Calculations on Fe2PtPd (Pmm2, No. 25) with PET-OMat-S (machine-learned potential) yield a formation energy of -0.14 eV per atom.